First-principles data

Q: What does HSE06 hybrid DFT give for HgF (I4/mmm)?
A: The calculated lowest direct bandgap is 3.629 eV.

Task: estimate the r²SCAN+D3(BJ) result for 1T-SnSe2 (No. 164) (+2.25% [11-20]/[0001] shear strain) (remark: without LO-TO splitting).
Answer: highest Γ-point phonon frequency 251 cm⁻¹

Task: estimate the DFT-LDA result for K3SeO4H (No. 215).
Answer: lowest zone-center optical phonon frequency (negative if imaginary) 67.95 cm⁻¹, average high-frequency dielectric constant 2.759, directionally averaged long-wavelength refractive index 1.661 and signed birefringence (nε − nω) 0.000

Q: What does r2SCAN meta-GGA give for B2Al4N5As (No. 156)?
A: The volume per atom is 10.7 A^3/atom.

Q: What does PBEsol+SOC give for NiRh5 (No. 187) (remark: doubtful)?
A: The magnetic moment per atom is 0.16 μB/atom.

Q: What does SevenNet-l3i5 (machine-learned potential) give for MgIn2HfO6 (R3) (-4.5% uniaxial strain along [11-20])?
A: The volume per atom is 12.3 A^3/atom.

Task: estimate the HSE06 hybrid DFT result for Cd3Sc3Bi3SeS2 (No. 8).
Answer: volume per atom 32.1 A^3/atom

Q: What does r2SCAN meta-GGA give for Nb3W3Ge2Si (P-62m)?
A: The theoretical density is 11.75 g/cc, the mean nearest-neighbor separation is 2.584 Å, the unit-cell parameter a is 7.011 Å, the lattice constant c is 3.333 Å and the mean Nb-site bond distance (CN = 13) is 2.927 Å.